We ran PBE+D3(BJ) on 4H-SiC (P63mc starting geometry (form 1)) (remark: doubtful: it includes the strain energy of another functional's geometry) and found that its energy relative to the R3m structure is 0.28 meV/atom.